Calculated properties

The band of the symmetric C-H stretch of CH3 bonded to two Al (one mode per cell) at the reacting site after the step O-SiMe3* + Al2Me6 → O-Al2Me5* + SiMe4 (earlier: SiMe3(NMe2) binds at O-H and loses NMe2 as HNMe2) on Q³ α-cristobalite SiO2(101) surface (4.9 SiOH nm⁻²) (in-plane cell area of 1.6 nm²) was studied in GGA-PBEsol (remark: the product may have lower forms), where its mean length of the stretching bonds equals 1.106 Å.
The band of the symmetric N-H stretch of weakly hydrogen-bonded NH2 bonded to Hf and Si (one mode per cell) at the reacting site before the step N-Hf(NH2)(NMe2)2* + NH3 → N-Hf(NH2)2(NMe2)* + HNMe2 (earlier: Hf(NMe2)4 binds at N-H and loses NMe2 as HNMe2, then NH3 replaces the grafted group's NMe2 with NH2, releasing HNMe2) on β-Si3N4(0001) with surface densities of 6.0 nm⁻² for NH2 and 6.0 nm⁻² for NH (in-plane cell area of 1.5 nm²) was studied in rev-vdW-DF2, where its mean length of the stretching bonds equals 1.027 Å.